Q: What does DFT-HSE06 give for TiPtCu2 (#123) (remark: doubtful: a missing or small moment may come from starting with too little spin, or none)?
A: The lowest Γ-point phonon frequency excluding acoustic modes (imaginary reported as negative) is 103.2 cm^-1.

Q: What does DFT-HSE06 give for MgTiAuPd (#216) (remark: doubtful: it includes the strain energy of another functional's geometry)?
A: The E_f is -0.58 eV per atom.

Task: estimate the DFT-r2SCAN result for Al2SbAs (#123) ([110] axis strained uniaxially by -1.2%) (remark: doubtful: the k-mesh, or the interpolation on it, may be too coarse; without LO-TO splitting).
Answer: top zone-centre optical mode 267 cm^-1

Q: What does DFT-PBEsol give for K2GeBr4 (#12) (ε_biax = -0.5% in the (001) plane)?
A: The elastic strain energy is 0.147 meV atom⁻¹ and the ⟨σ_∥⟩ (tension positive) is -0.154 GPa.